Computed values

compound; space group; lab value; functional; resistivity at 300 K (a) [μΩ cm]; resistivity at 300 K (c) [μΩ cm]
D023 TiAl3; I4/mmm; TiAl3 (phase not stated): resistivity = 16.5 μΩ cm (fused sample); r2SCAN; 9.0; 18